Calculated properties

Formula & Space group & Functional & Result \\
\hline
rhombohedral CaUO$_4$ & - & r2SCAN & energy offset between the first and second valence bands 0.12 eV \\
CdFeTeO$_6$ & #102 & r²SCAN+U & EFG V$_{zz}$ (Cd) -3.65 ×10²¹ V/m²; EFG asymmetry parameter η at the Cd site 0.64; EFG V$_{zz}$ (Fe) 2.06 ×10²¹ V/m²; EFG asymmetry parameter η at the Fe site 0.68; EFG V$_{zz}$ (Te) 1.90 ×10²¹ V/m²; EFG asymmetry parameter η at the Te site 0.25 \\
Ag$_2$AuGa$_8$ & #12 & r2SCAN & volume-normalized absorption cross section of a small nanosphere in water (400–700 nm) 8.2 μm²/μm³; volume-normalized absorption cross section of a small nanosphere in water (700–1350 nm) 2.1 μm²/μm³ \\
ThOBr & #166 & r²SCAN+rVV10 & average Th Bader charge 2.23 e; average O Bader charge -1.44 e; average Br Bader charge -0.71 e \\
C$_{14}$H$_{12}$N$_2$O & #2 & r²SCAN+SOC & hole-band spin splitting 0.00 meV; linear-in-k valence-band spin-splitting parameter 0.00 eV Å; CB spin splitting 0.00 meV; linear spin-splitting coefficient of the conduction band 0.00 eV Å \\
Co$_4$AuGa$_5$ & #123 & r2SCAN & Co–Ga nearest-neighbor distance 2.46 Å; Au–Ga nearest-neighbor distance 2.87 Å \\
CaPa$_2$MoO$_8$ & #65 & r2SCAN & absolute value of the nuclear quadrupole coupling constant of molybdenum 3.89 MHz; highest Mo NQR frequency 1.09 MHz \\
Cs2Rb3IO6 & C2/m & r2SCAN & m*$_h$ (∥ [101]) 4.4 m₀; m*$_h$ (∥ [10−1]) 11 m₀; m$_h$* along b 25 m₀ \\